First-principles data

1. europium orthosilicate (Eu₂SiO₄) (P2₁/c, #14): r2SCAN enthalpy of formation -3.23 eV/atom
2. alpha-CoSn₃, (100) surface plane: RPBE RPBE-calculated hydrogen adsorption energy ΔE_H* 0.37 eV
3. ScZn₈Si₇Sb₁₆ (I-4, #82): HSEsol ρ_calc 5.16 g/cc, ΔE vs. competing phases 107 meV per atom
4. Sc₂Co₅B₄ (Fmmm, #69): r2SCAN calculated electronic band gap 0.00 eV
5. La₈YSc₇O₂₄ (P-1, #2): HSE06 enthalpy of formation -3.66 eV/atom
6. chalcopyrite CaGeN₂: r2SCAN+rVV10 mean atomic volume 13.0 Å^3/atom
7. PbZrO3 (Pbam), Ca on Zr's site: r2SCAN, against HSE06's band edges depth of the defect's deepest level from the nearer band edge 0.72 eV, defect emission peak energy 2.41 eV, classical energy barrier to non-radiative capture at the defect 1.54 eV
8. HoNi5Ga7 (Imm2), (110) surface, no spin: r2SCAN surface formation energy 1.49 J m⁻²
9. Ca₃Al₂TiSi₃O₁₃F₂ (P-1, #2): r2SCAN+U, scaled to measurement photoluminescence (PL) emission energy of divalent manganese from r2SCAN with a Hubbard U correction 1.96 eV
10. BaUO3 (Pnma): r2SCAN enthalpy of formation -3.41 eV/atom; vs experimental value: BaUO3 (phase not stated): formation enthalpy -1690 kJ/mol (298.15 K)
11. Sr2CrReO6 (Fm-3m): r2SCAN modulus of rigidity 98 GPa, Young's modulus of elasticity 250 GPa
12. TaNi₉Sb₂ (P4/mmm, #123): r2SCAN (remark: the magnetic order is undecided) net magnetic moment μ 0.00 Bohr magnetons per atom
13. Al₂CS (I-42d, #122): derived from HSE06, and from the study of doping limits (r2SCAN, against HSE06's band edges) Fermi energy range ΔEF between the two doping limits 2.14 eV
14. Li₂NiSnO₄ (P2/m, #10): HSE06 mean atomic volume 9.7 Å^3/atom
15. Hf₄TaN₄ (I4/m, #87), (001) surface plane: RPBE RPBE-calculated nitrogen adsorption energy ΔE_N* -2.74 eV
16. PbSn₃Te₄ (Pm-3m, #221), neutral Te vacancy: r2SCAN+rVV10 total magnetic moment difference (cell with one vacancy minus perfect cell) 0.00 μ_B